First-principles data

With r²SCAN, we obtain for a Ga atom (bonded to 4 O; 3.63 Å from the defect) at interstitial H (charge +1; as a hydroxyl; nearest metals Zn at 2.4 Å, Zn at 2.5 Å, Ga at 2.6 Å, In at 2.8 Å and Zn at 2.8 Å) in amorphous InGaZnO4 (cooled at 270 K/ps) (remark: such values missed their lab check; a learned potential made the glass; includes a lasting rearrangement of the glass; the sign means little, as η is near 1) a quadrupole coupling C_Q of ⁷¹Ga of -19.3 MHz and a field-gradient asymmetry η of 0.94.